Al on Sn's site next to F on O's site in rutile SnO2 [P42/mnm] (in its lowest form at each charge) was studied in r2SCAN (remark: not checked against measurements), where its relaxation volume (charge 0) equals -7.1 Å³, its slope of the formation energy with tensile biaxial strain in the (001) plane (charge 0) equals 75 meV/% and its slope of the formation energy with tensile strain under uniaxial stress along [100] (charge 0) equals 15 meV/%.
A lithium-on-zinc substitution adjacent to a tin-on-indium substitution (Li_Zn–Sn_In) in InGaZnO4 [P2/m] (ordered cation sublattice, most stable configuration taken separately for each charge state) was studied in HSEsol (remark: not checked against measurements), where its relaxation volume (charge 0) equals -4.0 Å³, its slope of the formation energy with tensile biaxial strain in the (001) plane (charge 0) equals 52 meV/% and its slope of the formation energy with tensile strain under uniaxial stress along [100] (charge 0) equals 13 meV/%.
Within PBEsol, a cobalt-on-nickel substitution adjacent to a vacant nickel site (Co_Ni–Va_Ni) in MnP-type NiSi [Pnma] (in the lowest-lying minimum on its diffusion path) (remark: a rival form or path lies close; not checked against measurements) is found to have a relaxation volume of -5.2 Å³.
Iridium on a lattice site (Ir_Al) in Al was studied in r2SCAN (remark: the same calculation in PBEsol missed its lab check), where its relaxation volume equals -7.8 Å³, its slope of the formation energy with tensile biaxial strain in the (111) plane equals 53 meV/% and its slope of the formation energy with tensile strain under uniaxial stress along [100] equals 15 meV/%.
Within RPBE, a nickel-vacancy complex (Ni_Cu–Va_Cu) in Cu (in the lowest-lying minimum on its diffusion path) (remark: a rival form or path lies close; the same calculation in PBEsol missed its lab check) is found to have a relaxation volume of -5.4 Å³.
An indium interstitial (In_i) in ferroelectric orthorhombic HfO2 (in the lowest-lying minimum on its diffusion path) was studied in r2SCAN (remark: depends on the cell's size; not checked against measurements), where its relaxation volume (charge +3, Fermi level at the valence band top) equals 26.4 Å³ and its relaxation volume (charge +3, Fermi level at the conduction band bottom) equals 31.8 Å³.
A nitrogen-on-oxygen substitution adjacent to a vacant yttrium site (N_O–Va_Y) in cubic Y2O3 (minimum-energy configuration at every charge state) was studied in r2SCAN (remark: not checked against measurements), where its relaxation volume (charge 0) equals 4.1 Å³.
Within HSE06, a zinc-on-aluminum substitution adjacent to a vacant aluminum site (Zn_Al–Va_Al) in alpha-Al2O3 [R-3c] (in the lowest-lying minimum on its diffusion path) (remark: the pair may not be bound; a rival form or path lies close; not checked against measurements) is found to have a relaxation volume (charge -4, Fermi level at the valence band top) of 13.7 Å³ and a relaxation volume (charge -4, Fermi level at the conduction band bottom) of -19.1 Å³.